DFT results

With the Boltzmann equation for a metal (on r2SCAN's electron-phonon coupling, with PBEsol's spin-orbit correction), we obtain for La5 Si1 Te4 in I4/m, tetragonal a mean free path of electrons at 300 K in r2SCAN, with any correction for spin-orbit coupling of 7.2 nm, a phonon-limited resistivity at 300 K of 29.23 μΩ cm, a resistivity at 300 K of a square wire 8 nm wide in r2SCAN, with any correction for spin-orbit coupling of 41.4 μΩ cm, a Drude lifetime of the electrons at 300 K in r2SCAN, with any correction for spin-orbit coupling of 11.8 fs, a ratio of the highest to the lowest resistivity by direction in r2SCAN, with any correction for spin-orbit coupling of 1.21 and a phonon-limited resistivity at 300 K along the best direction in r2SCAN, with any correction for spin-orbit coupling of 25.91 μΩ cm.